DFT results

Q: What does DFT-r2SCAN give for Ca2Ga (space group No. 12)?
A: The majority-minus-minority spin polarisation of the current is 0.00 %, the lowest plasma frequency ωp along any direction is 2.21 eV, the largest principal value of the plasma frequency tensor is 3.14 eV, the ρλ figure of merit is 27.8 10⁻¹⁶ Ω m², the ρ × λ (best axis) is 20.3 10⁻¹⁶ Ω m² and the ρλ along the worst axis is 34.2 10⁻¹⁶ Ω m².

Task: estimate the DFT-r2SCAN result for Li3MnO3 (space group No. 136).
Answer: bulk modulus B0 87 GPa